Computed values

According to WC, RuCuTi2 in P4/mmm (on the lattice of RuCuAl2) has a mean density of states in a window of roughly ±0.2 eV centred on EF of 0.881 states/eV per atom and a ⟨vF⟩ of 2.803 10⁵ m/s.

At the PET-OMAD-S (machine-learned potential) level, rhombohedral Ta2ZrB6 in #166 shows a G_VRH of 195.8 GPa, a modulus of elasticity (Hill average) of 468.6 GPa, a Γ-point frequency of the computational cell's topmost phonon branch of 806.9 cm⁻¹, an alloy formation enthalpy from the P6/mmm parent compounds ZrB2 and TaB2 of -18.27 meV/atom, a Hill-averaged Poisson ratio of 0.197 and a longitudinal sound speed in the polycrystalline material of 7.111 km s⁻¹.